formula & space group & theory & result \\
\hline
Rb$_2$VF$_4$ & I4/mmm, tetragonal & r2SCAN & bulk modulus B 49 GPa \\
HoMgIn & P-62m & r2SCAN & unscreened plasma frequency ω$_p$ from the r²SCAN functional 1.88 eV; r2SCAN resistivity of a square wire of width 8 nm at 300 K 44.8 uOhm cm; phonon contribution to the resistivity at 77 K (Ziman formula, r2SCAN meta-GGA) 6.40 uOhm cm; r2SCAN Drude scattering time τ at 300 K 42.4 fs; r2SCAN phonon-limited TCR at 300 K 0.349 % per K; ratio of the largest to the smallest principal resistivity 2.58 \\